We ran PBEsol on r2SCAN+rVV10 geometries on a free-standing (101) film of 8 cation layers cut from polar orthorhombic (Pca21) Hf0.5Zr0.5O2 (polar axis c, Hf and Zr in alternate planes, 1×2 cell, with 3 × (OH⁻ added on the positive face and H⁺ added on the negative face) per 74 Å² cell) (remark: not checked against measurements; sensitive to the arrangement of H) and found that its ΔE_vac (P+ surface minus P− surface) is 0.89 eV.